Simulation summary

* SnV₂CGe₂ [P3m1, No. 156]: RPBE (remark: doubtful: it includes the strain energy of another functional's geometry) enthalpy of formation 0.40 eV atom⁻¹
* BaMn₂Ge₂O₇ [Cmcm, No. 63]: PBE+U enthalpy of formation -2.37 eV atom⁻¹
* Ti₃Nb₂VN₆ [Amm2, No. 38]: GGA-PBE enthalpy of formation -1.36 eV atom⁻¹
* LaPd₂Ga₃ [P6/mmm, No. 191]: GGA-PBE enthalpy of formation -0.76 eV atom⁻¹